Formula; Symmetry; Functional; G-modulus [GPa]; Elastic modulus [GPa]; expt.
Au₇Zn; No. 139; r²SCAN; 21; 61; -
La₂Zr₂O₅SeS; No. 107; r²SCAN; 51; 134; -
MoB₂O₆; No. 31; r2SCAN+U+rVV10; 31; 68; -
Ba₂Ti₃TaAs₄O₂; No. 65; r²SCAN; 44; 111; -
CsBa₇Ir₁₂O₃₆(O₂); No. 1; r²SCAN; 48; 124; -
yttrium cyanamide (Y₂(CN₂)₃); No. 12; r²SCAN; 20; 54; -
Zn₂Sn₃Ta₂O₁₃; No. 2; r²SCAN; 75; 198; -
K₂MgNb₂O₄F₆; No. 42; r2SCAN+rVV10; 37; 93; -
Ta₁₇Zn₅; No. 10; PBEsol; 55; 149; -
CuInHfS₄; No. 91; r2SCAN+rVV10; 35; 92; -
Sc₄Ti₄N₇; No. 160; r²SCAN; 163; 394; -
silver potassium carbonate (KAgCO₃); No. 73; r²SCAN; 17; 45; -
LiBiMg7Sn3O16; P2; r²SCAN; 67; 173; -
Co3NiAlSi3; Pm; r²SCAN; 105; 264; -
Na2Li3Fe5O10; Pna21; r2SCAN+U+rVV10; 34; 90; -
Ba₆In₂O₈(O₂); No. 87; r²SCAN; 26; 69; -
CuAlP₂Se₆; No. 146; r²SCAN; 15; 37; -
Hg₅Cd₅Te₂S₈; No. 81; r2SCAN+rVV10; 14; 40; -
ZrVZn₄; No. 216; r²SCAN; 70; 175; -
Sr₂Sc₇Hf₂In₃C₃O₂; No. 99; r²SCAN; 52; 128; -
SbTeF₇; No. 1; r2SCAN+rVV10; 10; 25; -
barium metasilicate (BaSiO₃); No. 62; r²SCAN; 37; 96; -
MgZn5BeAl10GeO24; Cm; r²SCAN; 109; 279; -
K₂TlIn₉Ga₆O₂₄; No. 12; r²SCAN; 67; 175; -
LiGdCu8Sb6F48; R-3; r²SCAN; 12; 31; -
SiC; Aem2; r²SCAN; 160; 380; "SiC (alpha, P63mc): shear modulus = 186 GPa (293 K); SiC (hexagonal, P63mc): Young's modulus = 448 GPa"
Zr₇Te₁₂; No. 156; r²SCAN; 27; 66; -
La12Pd24Zn8Ga; Pm-3m; r²SCAN; 36; 95; -
ThSiS₄; No. 14; PBEsol; 32; 83; -
Na₃Li₄SrAg₂Mg₂Te₈; No. 5; r²SCAN; 12; 31; -
AgAl3V2O10; R-3m; r2SCAN+rVV10; 43; 112; -
HfTaNbC₃; No. 156; r²SCAN; 219; 528; -